Task: estimate the r²SCAN result for a (312)-oriented surface of GaAl4Sb5 (I-4, tetragonal).
Answer: surface energy 0.64 J/m²

Q: What does r²SCAN give for a (010)-oriented surface of SrB2S4 (P21/c, monoclinic)?
A: The surface energy is 0.25 J/m².

Task: estimate the r²SCAN result for a (10-12)-oriented surface of C40 WSi2.
Answer: surface energy 2.01 J/m²

Task: estimate the r²SCAN result for a (110)-oriented surface of CuScSnS3 (Cmc21, orthorhombic).
Answer: surface energy 0.46 J/m²

Task: estimate the r2SCAN+U result for a (201)-oriented surface of BiMnAlO5 (Pbam, orthorhombic).
Answer: surface energy 1.04 J/m²

Q: What does r²SCAN give for a (111)-oriented surface of Ba4OF6 (P42/nmc, tetragonal)?
A: The surface energy is 0.49 J/m².

Q: What does r²SCAN give for the (116) surface of HfNi2Si3 (I4/mmm) (no spin)?
A: The surface energy is 2.01 J/m².

Q: What does r²SCAN give for the (01-15) surface of Li2AgGa2 (R-3m)?
A: The surface energy is 0.71 J/m².

Task: estimate the r2SCAN+U+rVV10 result for the (112) surface of Rb3Mn2Cl7 (I4/mmm).
Answer: surface energy 0.38 J/m²

Q: What does r2SCAN+rVV10 give for a (102)-oriented surface of LiCaAs (Pnma, orthorhombic)?
A: The surface energy is 0.96 J/m².

Task: estimate the r²SCAN result for a (170)-oriented surface of Rb3Tl3Bi2 (Cmcm, orthorhombic) (remark: perhaps lowered by a distortion).
Answer: surface energy 0.19 J/m²

Task: estimate the r2SCAN+rVV10 result for a (021)-oriented surface of Ho3GaS6 (Cmc21, orthorhombic).
Answer: surface energy 0.79 J/m²

Q: What does r²SCAN give for the (0001) surface of Sc3PtCu2 (P-3m1)?
A: The surface energy is 1.43 J/m².

Q: What does r²SCAN give for a (10-1)-oriented surface of Pr2Cu7Al3 (P2/m, monoclinic)?
A: The surface energy is 1.38 J/m².

Q: What does r²SCAN give for a (110)-oriented surface of pyrochlore Y2Hf2O7 (Fd-3m, cubic)?
A: The surface energy is 1.25 J/m².

Task: estimate the r2SCAN+rVV10 result for a (112)-oriented surface of Ga2GeTe (P-4m2, tetragonal).
Answer: surface energy 0.72 J/m²

Task: estimate the r²SCAN result for a (110)-oriented surface of TaCo2B2 (I4/mmm, tetragonal) (spin-restricted).
Answer: surface energy 3.40 J/m²

Q: What does r2SCAN+D4 give for a (0001)-oriented surface of ZrCl (R-3m, rhombohedral)?
A: The surface energy is 0.09 J/m².

Q: What does r²SCAN give for the (10-10) surface of ErHPo (P-6m2) (remark: may be polar)?
A: The surface energy is 0.85 J/m².

Task: estimate the r2SCAN+rVV10 result for a (112)-oriented surface of BeCdSn2Sb4 (I-42m, tetragonal).
Answer: surface energy 0.69 J/m²

Q: What does r²SCAN give for a (100)-oriented surface of MgZn3O4 (Pmn21, orthorhombic)?
A: The surface energy is 1.27 J/m².

Q: What does r²SCAN give for the (221) surface of TaNb2B2 (P4/mbm)?
A: The surface energy is 3.37 J/m².

Task: estimate the r²SCAN result for a (110)-oriented surface of AgMg2GaS4 (I-42m, tetragonal).
Answer: surface energy 0.59 J/m²

Task: estimate the r2SCAN+D4 result for a (01-18)-oriented surface of La2Ge2Se (R-3m, rhombohedral).
Answer: surface energy 0.85 J/m²